Calculated properties

r²SCAN run on interstitial H in amorphous In-Ga-Sn oxide (In:Ga:Sn = 1:1:1), charge -1, with H bonded to Sn at 1.79 Å, In at 1.81 Å, and 2.24 Å from the nearest O (remark: a learned potential made the glass; this method's wavenumbers just missed their lab check) finished: ω_max of H (harmonic) = 1914 cm-1, QTAIM charge of H = -0.40 e
r²SCAN run on one H sitting in an O vacancy of amorphous In-Ti oxide having In:Ti = 5:1, charge +1, with H bonded to In at 1.77 Å, In at 1.98 Å, and 2.50 Å from the nearest O (remark: a learned potential made the glass; this method's wavenumbers just missed their lab check) finished: ω_max of H (harmonic) = 1752 cm-1, QTAIM charge of H = -0.41 e
r²SCAN run on interstitial H in amorphous In-Ga-Mg oxide (In:Ga:Mg = 1:1:1), charge -1, with H bonded to In at 1.92 Å, Ga at 1.94 Å, and 2.48 Å from the nearest O (remark: a learned potential made the glass; this method's wavenumbers just missed their lab check) finished: ω_max of H (harmonic) = 1244 cm-1, QTAIM charge of H = -0.48 e
r²SCAN run on H at an interstitial site in amorphous In-W oxide (In:W = 5:1 at. ratio), charge -1, with H bonded to In at 1.84 Å, In at 1.98 Å, and 2.61 Å from the nearest O (remark: a learned potential made the glass; this method's wavenumbers just missed their lab check) finished: ω_max of H (harmonic) = 1600 cm-1, QTAIM charge of H = -0.45 e
r²SCAN run on V_O containing one H in amorphous In_1Sn_1Zn_1O_x, charge -1, with H bonded to Sn at 1.79 Å, In at 2.18 Å, and 2.46 Å from the nearest O (remark: a learned potential made the glass; this method's wavenumbers just missed their lab check) finished: ω_max of H (harmonic) = 1542 cm-1, QTAIM charge of H = -0.46 e
r²SCAN run on one H trapped in an O vacancy in amorphous SnO₂, charge -1, with H bonded to Sn at 1.79 Å, Sn at 2.11 Å, and 2.40 Å from the nearest O (remark: a learned potential made the glass; this method's wavenumbers just missed their lab check) finished: ω_max of H (harmonic) = 1610 cm-1, QTAIM charge of H = -0.43 e
r²SCAN run on one H sitting in an O vacancy of amorphous In-Ge oxide having In:Ge = 5:1, charge -1, with H bonded to In at 1.74 Å, and 2.74 Å from the nearest O (remark: a learned potential made the glass; this method's wavenumbers just missed their lab check) finished: ω_max of H (harmonic) = 1700 cm-1, QTAIM charge of H = -0.37 e
r²SCAN run on one H sitting in an O vacancy of amorphous In-Al oxide having In:Al = 2:1, charge +1, with H bonded to Al at 1.77 Å, In at 1.77 Å, and 2.31 Å from the nearest O (remark: a learned potential made the glass; this method's wavenumbers just missed their lab check) finished: ω_max of H (harmonic) = 1860 cm-1, QTAIM charge of H = -0.56 e
r²SCAN run on H at an interstitial site in amorphous In-Si oxide (In:Si = 14:1 at. ratio), charge -1, with H bonded to In at 1.85 Å, In at 1.86 Å, and 2.41 Å from the nearest O (remark: a learned potential made the glass; this method's wavenumbers just missed their lab check) finished: ω_max of H (harmonic) = 1750 cm-1, QTAIM charge of H = -0.46 e
r²SCAN run on H at an interstitial site in amorphous In-Si oxide (In:Si = 5:1 at. ratio), charge -1, with H bonded to In at 1.72 Å, and 2.34 Å from the nearest O (remark: a learned potential made the glass; this method's wavenumbers just missed their lab check) finished: ω_max of H (harmonic) = 1789 cm-1, QTAIM charge of H = -0.33 e
r²SCAN run on interstitial H in amorphous In-Ga-Sn-O with an In:Ga:Sn atomic ratio of 4:1:1, charge -1, with H bonded to Ga at 1.83 Å, In at 1.87 Å, and 2.54 Å from the nearest O (remark: a learned potential made the glass; this method's wavenumbers just missed their lab check) finished: ω_max of H (harmonic) = 1424 cm-1, QTAIM charge of H = -0.46 e
r²SCAN run on interstitial H in amorphous In-Hf-Zn oxide (In:Hf:Zn = 3:1:2), charge -1, with H bonded to Zn at 1.58 Å, Zn at 1.75 Å, and 2.44 Å from the nearest O (remark: a learned potential made the glass; this method's wavenumbers just missed their lab check) finished: ω_max of H (harmonic) = 1725 cm-1, QTAIM charge of H = -0.40 e
r²SCAN run on V_O containing one H in amorphous In_3Si_1Zn_2O_x, charge +1, with H bonded to Zn at 1.71 Å, In at 1.96 Å, and 2.89 Å from the nearest O (remark: a learned potential made the glass; this method's wavenumbers just missed their lab check) finished: ω_max of H (harmonic) = 1408 cm-1, QTAIM charge of H = -0.43 e
r²SCAN run on an O vacancy holding one H in amorphous Sn-Zn oxide (Sn:Zn = 2:1), charge +1, with H bonded to Sn at 1.71 Å, and 2.24 Å from the nearest O (remark: a learned potential made the glass; this method's wavenumbers just missed their lab check) finished: ω_max of H (harmonic) = 1940 cm-1, QTAIM charge of H = -0.33 e
r²SCAN run on interstitial H in amorphous In-Mg oxide (In:Mg = 5:1), charge -1, with H bonded to In at 2.07 Å, In at 2.10 Å, In at 2.42 Å, and 2.56 Å from the nearest O (remark: a learned potential made the glass; this method's wavenumbers just missed their lab check) finished: ω_max of H (harmonic) = 987 cm-1, QTAIM charge of H = -0.51 e
r²SCAN run on interstitial H in amorphous In-W-Zn oxide (In:W:Zn = 3:1:2), charge -1, with H bonded to Zn at 1.64 Å, Zn at 1.79 Å, and 2.67 Å from the nearest O (remark: a learned potential made the glass; this method's wavenumbers just missed their lab check) finished: ω_max of H (harmonic) = 1494 cm-1, QTAIM charge of H = -0.40 e